Relaxed structures from a DFT study of the recoil ejection of AlBr from the surface of initially bare Al(111), then modified (added Br: 3.6 per nm²)

They can include metastable forms, forms that only their symmetry keeps from distorting, and reference structures, such as a clean host or a free molecule. Many lattices were held, and may come from another functional. Learned potentials proposed many of the starting structures, and made any amorphous part.

A slab (60 Al and 3 Br atoms), relaxed in r2SCAN with the first 24 atoms held:
63
Lattice="9.7696 0 0 -4.8848 8.4608 0 0 0 26" pbc="T T F"
Al 3.256 0 2
Al 8.141 0 2
Al 0.814 1.41 2
Al 5.699 1.41 2
Al -1.628 2.82 2
Al 3.256 2.82 2
Al 0.814 4.23 2
Al 5.699 4.23 2
Al -1.628 5.641 2
Al 3.256 5.641 2
Al -4.071 7.051 2
Al 0.814 7.051 2
Al 1.628 0 4.303
Al 6.513 0 4.303
Al -0.814 1.41 4.303
Al 4.071 1.41 4.303
Al 1.628 2.82 4.303
Al 6.513 2.82 4.303
Al -0.814 4.23 4.303
Al 4.071 4.23 4.303
Al -3.256 5.641 4.303
Al 1.628 5.641 4.303
Al -0.814 7.051 4.303
Al 4.071 7.051 4.303
Al -0.013 8.454 6.645
Al 2.434 1.401 6.677
Al 7.312 1.395 6.657
Al -0.022 2.806 6.659
Al 4.873 2.802 6.691
Al 2.444 4.202 6.655
Al 7.313 4.22 6.679
Al -0.028 5.624 6.675
Al 4.867 5.624 6.669
Al -2.465 7.026 6.653
Al 2.436 7.034 6.659
Al 4.867 8.441 6.684
Al 0.791 1.394 8.992
Al 8.139 2.803 9.022
Al 0.82 4.192 8.992
Al 5.69 4.212 9.034
Al 3.263 5.608 9.027
Al 5.68 7.009 9.031
Al 0.803 7.057 8.991
Al -1.631 8.429 8.998
Al 5.714 1.363 9.051
Al 3.245 2.812 9.102
Al -1.644 5.649 9.102
Al 3.232 8.439 9.065
Al 1.595 0.061 11.279
Al 4.092 1.341 11.304
Al -0.777 4.181 11.305
Al 1.59 5.715 11.256
Al -0.82 1.419 11.376
Al 6.529 2.823 11.364
Al 4.08 7.036 11.362
Al 1.615 2.803 11.454
Al 4.11 4.239 11.492
Al 6.493 5.609 11.494
Al -0.798 7.063 11.464
Al 6.533 0.02 11.801
Br 2.821 3.638 13.657
Br -2.082 6.436 13.664
Br 1.644 8.429 14.152
